cubic aluminum (Fm3̄m), isolated [111] nanowire with a diameter of 0.59 nm, made, 12 atoms per repeat / RPBE on rescaled r2SCAN geometries (remark: this method missed its lab check on elements' work functions; partly reconstructed from the ideal cut; counted from a Fermi level inside its gap) / workfunction ϕ 4.05 eV